compound & symmetry & system & theory & work function [eV] & observed \\
\hline
CrB₂ (101̄2) surface & #194 & terminated by Cr over B & r²SCAN & 4.53 & CrB2 (P6/mmm): work function = 3.36 eV \\
YbAuIn (0001) surface & #189 & terminated by Yb₃Au over Au₂In₃ & r²SCAN & 3.06 & - \\
LaMg4Cu & P-62m & (10-10) surface, ending in LaMg2Cu over Mg & r²SCAN & 3.29 & - \\
CoAs₂ (100) surface & #14 & terminated by As over Co & r²SCAN & 5.01 & - \\
LaCo2Ge2 & I4/mmm & (001) surface, ending in La over Ge & r²SCAN & 2.23 & - \\
W2C & P-31m & (11-21) surface, ending in C over 3 W & r²SCAN & 4.77 & W2C (phase not stated): work function = 4.58 eV (Richardson value, A = 190 A/cm2K2, thermionic emission) \\
ErCo2B2 & I4/mmm & (101) surface, ending in B over Co & r²SCAN & 4.93 & - \\
Zr₃AsN (001) surface & #63 & terminated by ZrAs over Zr & r²SCAN & 3.41 & - \\
Li₂AgSn (110) surface & #216 & terminated by Li₂AgSn over Li₂AgSn & r²SCAN & 4.10 & - \\
Sr₄MgFe₃O₁₂ (110) surface & #229 & terminated by a half layer of O over Sr₂MgFeO₂ & r²SCAN & 4.63 & - \\
TaW (100) surface & #221 & terminated by W over Ta & r²SCAN & 4.05 & - \\
Sr2Mn3As2O2 & I4/mmm & (114) surface, ending in half a plane of Mn over SrAs & r²SCAN & 3.42 & - \\
Fe3Co & Immm & (001) surface, ending in 2 Fe over FeCo & r²SCAN & 4.92 & - \\
Sc6CP2Se3 & C2/m & (11-2) surface, ending in Sc over Sc4CP2Se3 & r²SCAN & 3.45 & - \\
C15 CaPt2 & Fd-3m & (100) surface, ending in Ca over 2 Pt & r²SCAN & 2.79 & - \\
Y3ZrZn4 & P4/mmm & (001) surface, ending in Y over Zn, Y, Zn and Zr & r²SCAN & 3.21 & - \\